{"formula": "NiPdFe", "sg": "No. 187", "xc": "r²SCAN+rVV10", "D(E) averaged from about 0.4 eV below to about 0.4 eV above EF [states/eV per atom]": 0.734, "DOS spin polarization near EF [%]": -64.17, "maximum local spin moment [Bohr magnetons]": 3.185}
{"formula": "δ-Sb2Te", "case": "phosphorus atom occupying an antimony lattice site (site 2 of 3), substituted fraction x = 1/24", "xc": "rVV10", "D(E) averaged from about 0.4 eV below to about 0.4 eV above EF [states/eV per atom]": 0.175}
{"formula": "La4Ca2As3N2", "sg": "No. 139", "case": "neutral missing arsenic atom (8-fold site), calculated in a cell of 33 atoms", "xc": "DFT-HSE06", "D(E) averaged from about 0.4 eV below to about 0.4 eV above EF [states/eV per atom]": 0.225}
{"formula": "Ba2CuO3", "sg": "Immm", "case": "P substituting for Cu, 20% P", "xc": "SCAN+rVV10", "remark": "doubtful: the average over energy may be far from the value at the Fermi level itself, and can even change the other way", "D(E) averaged from about 0.4 eV below to about 0.4 eV above EF [states/eV per atom]": 0.124}
{"formula": "FeZr2Si2", "sg": "No. 12", "case": "neutral missing iron atom, calculated in a cell of 30 atoms", "xc": "DFT (LDA)", "D(E) averaged from about 0.4 eV below to about 0.4 eV above EF [states/eV per atom]": 0.663}
{"formula": "Zn7AlSc2Ca2", "sg": "No. 6", "case": "well-separated dopants", "xc": "DFT-r2SCAN", "remark": "doubtful: the average over energy may be far from the value at the Fermi level itself, and can even change the other way", "D(E) averaged from about 0.4 eV below to about 0.4 eV above EF [states/eV per atom]": 0.485}
{"formula": "Sr3MgO", "sg": "Pm-3m", "case": "B substituting for O, 1 in 8", "xc": "DFT-PBEsol", "D(E) averaged from about 0.4 eV below to about 0.4 eV above EF [states/eV per atom]": 0.825}
{"formula": "WC-type TaN", "xc": "DFT-PBEsol", "D(E) averaged from about 0.4 eV below to about 0.4 eV above EF [states/eV per atom]": 0.064}